First-principles data

When KBa$_2$AgBr$_6$ (R3) is calculated with PBEsol, the G$_{VRH}$ is 4.26 GPa, the isotropic Young's modulus in the Voigt–Reuss–Hill (VRH) scheme is 11.89 GPa, the stiffness matrix element C11 is 28.30 GPa, the stiffness matrix element C12 is 20.30 GPa and the stiffness matrix element C13 is 16.12 GPa.

When Zr$_4$CoAg (P4/mmm) is calculated with WC, the net spin moment is 0.12 Bohr magnetons per atom.

We ran PET-OMat-S+D3(BJ) (machine-learned potential) on K$_2$AuCuS$_2$ (C2/m) and found that its E$_{form}$ is -0.75 eV atom⁻¹.

When RbCs$_2$P (Fm-3m) is calculated with PBEsol, the mean atomic volume is 37.5 Å^3/atom.